First-principles data

With PBEsol+SOC, we obtain for gadolinium at the zirconium position in scheelite-type zirconium orthogermanate (1 in 4) a net spin moment of the cell of 5.957 μB, a largest spin moment on one atom of 6.695 μB and a largest orbital moment on one atom, in size of 0.023 μB.
With WC, we obtain for Co substituting for B in SrB2PtO6 in R-3 (1 in 8) a net spin moment of the cell of 4 μB and a largest spin moment on one atom of 2.774 μB.
With PBEsol, we obtain for a neutral cadmium vacancy defect in sodalite-type Al6Cd4O12Te (46-atom cell) a net spin moment of the cell of 0.000 μB and a largest spin moment on one atom of 0.514 μB.
With r²SCAN+D3(BJ), we obtain for Te substituting for I (site 2 of 8) in 8H-CdI2 in P3m1 (1 in 24) a net spin moment of the cell of 1 μB and a largest spin moment on one atom of 0.488 μB.
Calculations on tantalum at the titanium position (site 2 of 2) in TiCrAgS4 in P2 (1 in 4) with r²SCAN+rVV10 yield a net spin moment of the cell of 11 μB and a largest spin moment on one atom of 2.788 μB.
Calculations on a neutral Cl vacancy (3-fold site) in Y2NCl3 in Pbcn (24-atom cell) with LDA yield a net spin moment of the cell of 1.003 μB and a largest spin moment on one atom of 0.173 μB.
Calculations on a neutral Cr-on-P antisite in LaCrP2O8 in P-3 (36-atom cell) with r²SCAN+rVV10 yield a net spin moment of the cell of 10 μB and a largest spin moment on one atom of 2.504 μB.
With LDA, we obtain for a neutral phosphorus vacancy defect in silicon monophosphide in P-3m1 (36-atom cell) (remark: doubtful) a net spin moment of the cell of 0.280 μB and a largest spin moment on one atom of 0.049 μB.
Calculations on cobalt at the magnesium position in FeMg2O4 in I4_1/amd (1 in 8) with HSE06 (remark: doubtful) yield a net spin moment of the cell of 17 μB and a largest spin moment on one atom of 3.981 μB.
Calculations on a neutral aluminum vacancy defect (site 3 of 4) in ordered In0.125Ga0.25Al0.625N in Pmm2 (32-atom cell) with PBEsol+SOC (remark: doubtful) yield a net spin moment of the cell of 0.392 μB and a largest spin moment on one atom of 0.044 μB.
With LDA, we obtain for the neutral hydrogen interstitial in CaSb2O4 in C2/m (28-atom cell) (remark: doubtful) a net spin moment of the cell of 0.333 μB and a largest spin moment on one atom of 0.051 μB.
Calculations on a neutral oxygen vacancy defect (site 1 of 2) in NiMg5O6 in C2/m (36-atom cell) with optPBE-vdW yield a net spin moment of the cell of 5.999 μB and a largest spin moment on one atom of 1.539 μB.